Computed values

compound & system & theory & remark & core-level Al 2p3/2 binding energy (from the vacuum level of the adsorbate-free surface, calibrated to one measured line) [eV] \\
\hline
AlN(0001), with three F for every four top Al atoms & surface Al atom (bonded to 3 N, and to N of the adsorbate; 1.8 Å below the adsorbate-free surface's top heavy atom) beside intact adsorbed NH3, coverage 1.00 per nm² & PBEsol ΔSCF on r2SCAN+rVV10 geometries & its lab check passed, but had no case like this; the slab has an unscreened polarization field; the slab's own field lowers the top's lines by roughly 0.55 eV against the substrate's; its calibration, in a metal, may not carry over; a bond of the surface opens & 79.90 \\
hydroxylated α-Al$_2$O$_3$(1-102) substrate with 4.1 × 10¹⁴ terminal and 4.1 × 10¹⁴ bridging OH groups per cm² & surface Al atom (bonded to 6 O; 1.6 Å below the adsorbate-free surface's top heavy atom) beside reacted HF (split into F (on Al) and H (on O)), 0.82 nm⁻² coverage & r2SCAN ΔSCF on r2SCAN+rVV10 geometries & its lab check passed, but had no case like this; its calibration, in a metal, may not carry over; other products may be lower & 79.21 \\